Compound & System & Method & Highest occupied level of the slab (before the step, relative to vacuum) [eV] & Lowest unoccupied level of the slab (before the step, relative to vacuum) [eV] & Change in the cell's outward dipole (at the transition state, from the surface before the step) [e Å] \\
\hline
α-cristobalite SiO$_2$(101) at a hydroxyl coverage of 4.9 nm⁻² (one OH per silanol Si) & reaction O-AlMe(OiPr)* + H2 → O-AlH(OiPr)* + CH4 (co-reactant's ligand exchange; following O-H* + AlMe2(OiPr) → O-AlMe(OiPr)* + CH4; the grafted Al is bonded to one O and one OH of the surface), calculated in a cell of 1.63 square nanometers & r²SCAN+rVV10 & -6.75 & -1.47 & 0.12 \\